compound, case, functional, remark, result
solid C8H20Sb2 (SMILES C[CH2][Sb]([CH2]C)[Sb]([CH2]C)[CH2]C), "molecular crystal, space group P-1, Z = 2 in the primitive cell", r²SCAN+rVV10//rev-vdW-DF2, "the same calculation in rev-vdW-DF2 missed its lab check on differences between like compounds; melting and decomposition are ignored; the crystal's bond lengths may be wrong, to judge by measurements", base-10 logarithm of the vapor pressure in Pa at 25 °C -2.0; base-10 logarithm of the vapor pressure in Pa at 50 °C -0.5; base-10 logarithm of the vapor pressure in Pa at 100 °C 1.8; base-10 logarithm of the vapor pressure in Pa at 150 °C 3.6; sublimation temperature T_sub at a vapour pressure of 1 mmHg 380 K
solid-phase TiCl4, "molecular crystal, space group P21/c, Z = 4 in the primitive cell", rev-vdW-DF2, this method missed its lab check on differences between like compounds; melting and decomposition are ignored; this functional's sublimation energies depend on the pseudopotentials, base-10 logarithm of the vapor pressure in Pa at -100 °C -1.2; base-10 logarithm of the vapor pressure in Pa at -50 °C 2.1; base-10 logarithm of the vapor pressure in Pa at 0 °C 4.1; base-10 logarithm of the vapor pressure in Pa at 25 °C 4.8; sublimation temperature T_sub at a vapour pressure of 1 mmHg 225 K
solid Ga(C7H13N2)(Me)2 (C7H13N2 has SMILES CN=C(C)C=C(C)[N-]C), "molecular crystal, space group Pmmn, 2 formula units per primitive cell, hypothetical packing copied from the Al analogue", r²SCAN+rVV10//rev-vdW-DF2, the same calculation in rev-vdW-DF2 missed its lab check on differences between like compounds; melting and decomposition are ignored, base-10 logarithm of the vapor pressure in Pa at 25 °C -1.5; base-10 logarithm of the vapor pressure in Pa at 75 °C 1.0; base-10 logarithm of the vapor pressure in Pa at 125 °C 2.9; sublimation temperature T_sub at a vapour pressure of 1 mmHg 375 K
solid Cu(C8H14NO)2 (C8H14NO has SMILES CC([O-])=CC(C)=NC(C)C), "molecular crystal, space group C2/c, Z = 2 in the primitive cell", rev-vdW-DF2, "this method missed its lab check on differences between like compounds; melting and decomposition are ignored; this method overstates metal-organics' vapor pressures, on average over tenfold; this functional's sublimation energies depend on the pseudopotentials", base-10 logarithm of the vapor pressure in Pa at 25 °C -4.3; base-10 logarithm of the vapor pressure in Pa at 100 °C 0.0; base-10 logarithm of the vapor pressure in Pa at 150 °C 2.0; base-10 logarithm of the vapor pressure in Pa at 200 °C 3.6; sublimation temperature T_sub at a vapour pressure of 1 mmHg 426 K